crystal & system & theory & remark & projectile depth d(t = 0.8 fs) [Å] & projectile depth d(t = 5 fs) [Å] & projectile depth d(t = 9.3 fs) [Å] & projectile depth d(t = 14.1 fs) [Å] & projectile depth d(t = 17.6 fs) [Å] & projectile depth d(t = 24.9 fs) [Å] \\
\hline
F-modified Si(100) (13.5 F nm⁻² added to the bare p(2×2) buckled-dimer reconstruction) & one impact of a neutral 25 eV Ne atom, perpendicular incidence, aimed 0.1 Å off the highest Si atom, path 1.30 Å from F (0.8 Å above the top) and 1.50 Å from F (0.6 Å above the top), substrate at 0 K, depths from the host's highest atom, positive downward, negative above & r²SCAN molecular dynamics & one trajectory, not a mean & -3.30 & -2.65 & -2.00 & -1.37 & -1.09 & -1.21 \\